Formula, Space group, Theory, Result
PtSrO3, Cmcm, r2SCAN, computed direct gap Eg^dir 1.42 eV
VFe3O6, Pc, HSE06, electronic band gap at the HSE06 level 2.29 eV
TlAuS, Pnma, r2SCAN+rVV10, B0 29 GPa
Ti2USrO6, C2, r2SCAN, crystal density 7.19 g/cm^3; energy relative to competing phases 43 meV/atom; E_coh per atom 6.71 eV per atom; Fermi-level density of states 0.25 per eV per atom
NaBa2ZrN3, P4/nmm, r2SCAN, ΔEf -0.9 eV per atom
Pd6MoTh, P63/mmc, r2SCAN, net magnetic moment μ 0.3 Bohr magnetons per atom
GeSbI2, R-3m, r2SCAN+rVV10, net magnetic moment μ 0.0 Bohr magnetons per atom
Pt4Rh4V, I4/mmm, r2SCAN, net magnetic moment μ 0.0 Bohr magnetons per atom
Cr2GaN, P63/mmc, r2SCAN+rVV10, mean atomic volume 12 Å^3/atom
GaInHgTe4, I-4, r2SCAN+rVV10, mean atomic volume 33 Å^3/atom
Rb5NaI4, I4/m, r2SCAN+rVV10, crystal density 3.05 g/cm^3; E_coh per atom 2.40 eV per atom
Ca2C2S, P4/nmm, HSE06, computed direct gap Eg^dir 3.78 eV